DFT-PBEsol predicts that Ni6CoFeB4 (Amm2, No. 38) has a mean bond length at the Fe site for 15-fold coordination of 2.443 Å.